ZnSiO3 ilmenite by GGA-PBEsol → static dielectric constant ε_0 12.8
A-type La2O3 by GGA-PBEsol → static dielectric constant ε_0 26.2 [experimental value: static permittivity 30 (approximate)]
In2Al3GaN6 [No. 1] by GGA-PBEsol → static dielectric constant ε_0 10.6
NaLiO [No. 216] by GGA-PBEsol → static dielectric constant ε_0 8.8
ordered AlP0.25As0.75 [No. 8] by GGA-PBE → static dielectric constant ε_0 11.3
Ga4AlP5 [I-4m2] by GGA-PBEsol → static dielectric constant ε_0 12.2
NaGeSiN3 [Cm] by GGA-PBE → static dielectric constant ε_0 9.4
Al3InGa2N6 [No. 1] by GGA-PBE → static dielectric constant ε_0 10.3
hexagonal Y2O3 [No. 164] by r²SCAN → static dielectric constant ε_0 18.8 [experimental value: Y2O3 (cubic, Ia-3): static permittivity 15]
chalcopyrite CdSiAs2 [No. 122] by GGA-PBEsol (remark: doubtful) → static dielectric constant ε_0 16.0
AlInS3 [No. 161] by GGA-PBEsol → static dielectric constant ε_0 18.0
ordered K0.5Li0.5NbO3 [No. 5] by GGA-PBEsol → static dielectric constant ε_0 14.5
ordered Al0.75In0.25Sb0.75As0.25 [No. 160] by GGA-PBE (remark: doubtful) → static dielectric constant ε_0 16.3
MoAsF [No. 160] by PBE+D3(BJ) (remark: doubtful) → static dielectric constant ε_0 16.8
ordered MgTe0.5Se0.5 [No. 115] by GGA-PBE → static dielectric constant ε_0 7.8
ScCuO2 [C2/m] by GGA-PBEsol → static dielectric constant ε_0 13.5